Calculated properties

crystal	space group	system	theory	remark	result
wurtzite zinc oxide	P6₃mc, hexagonal	Fe substituting for Zn (Fe(Zn)), q = +1, S = 5/2, without phonon–carrier scattering, n_def = 1×10²⁰ cm⁻³	r2SCAN + T-matrix and Boltzmann transport	this method missed its lab check on dopants that give free carriers; leaves out scattering by the defect's spin or reorientation	mean inverse phonon lifetime at 1.5 THz from the defect mass difference alone 0.020 ns⁻¹; mean inverse phonon lifetime at 2 THz from the defect mass difference alone 0.072 ns⁻¹; mean inverse phonon lifetime at 3 THz from the defect mass difference alone 0.99 ns⁻¹; mean inverse phonon lifetime at 4 THz from the defect mass difference alone 1.8 ns⁻¹
zinc blende gallium arsenide	-	P substituting for Ga (P(Ga)), neutral defects at 1e20 cm⁻³	HSE06 (partly with r2SCAN force constants) + T-matrix and Boltzmann transport	the same calculation in r2SCAN missed its lab check; from a small supercell, whose images affect the defect strongly; the force constants are rough	mean inverse phonon lifetime at 0.5 THz from the defect mass difference alone 0.0032 ns⁻¹; mean inverse phonon lifetime at 1 THz from the defect mass difference alone 0.057 ns⁻¹; mean inverse phonon lifetime at 1.5 THz from the defect mass difference alone 0.37 ns⁻¹; mean inverse phonon lifetime at 2 THz from the defect mass difference alone 2.3 ns⁻¹; mean inverse phonon lifetime at 3 THz from the defect mass difference alone 18 ns⁻¹; mean inverse phonon lifetime at 4 THz from the defect mass difference alone 3.6 ns⁻¹
4H-silicon carbide	-	Pb substituting for Si (Pb(Si)), 4H structure, h site of the Si sublattice, 1 × 10^20 charge-neutral defects per cm³	r2SCAN + T-matrix and Boltzmann transport	this method missed its lab check	mean inverse phonon lifetime at 2 THz from the defect mass difference alone 5.0 ns⁻¹; mean inverse phonon lifetime at 3 THz from the defect mass difference alone 72 ns⁻¹; mean inverse phonon lifetime at 4 THz from the defect mass difference alone 890 ns⁻¹; mean inverse phonon lifetime at 6 THz from the defect mass difference alone 130 ns⁻¹; mean inverse phonon lifetime at 8 THz from the defect mass difference alone 61 ns⁻¹; mean inverse phonon lifetime at 12 THz from the defect mass difference alone 69 ns⁻¹
BN	F-43m	W on B's site, neutral, 1 unpaired electron, 1e20 defects/cm³	PBEsol (partly with r2SCAN force constants) + T-matrix and Boltzmann transport	the same calculation in r2SCAN missed its lab check; leaves out scattering by the defect's spin or reorientation; from a small supercell, whose images affect the defect strongly; the force constants are rough; sensitive to a small gap between the defect's levels	mean inverse phonon lifetime at 3 THz from the defect mass difference alone 10 ns⁻¹; mean inverse phonon lifetime at 4 THz from the defect mass difference alone 93 ns⁻¹; mean inverse phonon lifetime at 6 THz from the defect mass difference alone 480 ns⁻¹; mean inverse phonon lifetime at 8 THz from the defect mass difference alone 110 ns⁻¹; mean inverse phonon lifetime at 12 THz from the defect mass difference alone 53 ns⁻¹; mean inverse phonon lifetime at 16 THz from the defect mass difference alone 58 ns⁻¹